First-principles data

the aqueous cleavage of the Sn-O bond of Sn(OH)3-OZn(OH)(H2O)2 (a cluster model of an oxide of In, Ga, Zn or Sn, such as IGZO or ITO) by acid hydrolysis with H3O⁺ (hydrolysis reaction, 3 additional explicit waters, etchant concentration 1 mol/L) was studied in r2SCAN-D4/SMD//B3LYP-D4 (remark: this method missed its lab check; includes the metal's uptake of water; the metal may hold too few waters; forms with a further bridge, which can be much lower, were left out), where its Gibbs energy of the reactant complex relative to the separated reactants (25 °C) equals -118.3 kJ/mol, its Gibbs energy of the transition state relative to the separated reactants (Sn-O breaks, 25 °C) equals -42.1 kJ/mol and its Gibbs energy of the product complex relative to the separated reactants (25 °C) equals -92.4 kJ/mol.
An O atom (bonded to 1 In, 1 Ga and 1 Zn; 3.04 Å from the defect) at interstitial H (charge -1; as a hydroxyl; nearest metals Zn at 2.4 Å, Zn at 2.5 Å, In at 2.6 Å, In at 2.6 Å and In at 2.7 Å) in amorphous phase of In-Ga-Zn-O with 2:1:3 cation stoichiometry was studied in HSE06 on r2SCAN geometries (remark: such values missed their lab check; a learned potential made the glass; metals trap two of the electrons, and in HSE06 such forms are almost never as stable as charge +1; includes a lasting rearrangement of the glass), where its quadrupole coupling C_Q of ¹⁷O equals -5.59 MHz.
SiH$_2$CH$_3$(ads) → CH$_3$(ads) + SiH$_2$(ads) on C49-TiSi$_2$(021) (Si termination, a < c < b) was studied in harmonic transition-state theory on r2SCAN+rVV10//rev-vdW-DF2 (remark: the same calculation in rev-vdW-DF2 missed its lab check on barriers), where its log10 of the forward rate constant in s⁻¹ (200 °C) equals -2.8, its log10 of the forward rate constant in s⁻¹ (300 °C) equals -0.1, its log10 of the forward rate constant in s⁻¹ (400 °C) equals 1.8 and its log10 of the backward rate constant in s⁻¹ (300 °C, per site at unit coverages) equals -1.2.
Within r2SCAN+rVV10, the reaction ZnEt2 → ZnEt* + Et* (dissociative adsorption) on bare Ir(111) (1.02 nm² cell) (remark: this method missed its lab check on barriers; no saddle was found) is found to have an activation barrier (from the start of the path) of 0.00 eV.